- amorphous Zr2Al2O7, one Ne atom, at one cell's bottleneck, in a ring of 4 Al, 1 Zr and 5 O atoms, centred 0.91 Å from the nearest atom of the undisturbed glass, closest contact Ne to O 2.24 Å: PBE0-D3(BJ) on r2SCAN+rVV10 geometries (remark: not checked against measurements; a learned potential made the glass; bonds of the glass change) barrier to permeation (highest point of the easiest path through the glass, relative to the free gas) 3.30 eV, barrier to diffusion (highest point of the easiest path through the glass, relative to the lowest site) 3.02 eV
- GeO₂ (amorphous), one H2O molecule, at one cell's bottleneck, centred 2.72 Å from the nearest atom of the undisturbed glass, closest contact H to O 1.99 Å: rev-vdW-DF2 on r2SCAN+rVV10 geometries (remark: not checked against measurements; a learned potential made the glass; what the saddle joins is unconfirmed; one of the path's saddles is unconfirmed, so the barrier may be too low; a lower path may be missing) barrier to permeation (highest point of the easiest path through the glass, relative to the free gas) -0.23 eV, barrier to diffusion (highest point of the easiest path through the glass, relative to the lowest site) 0.66 eV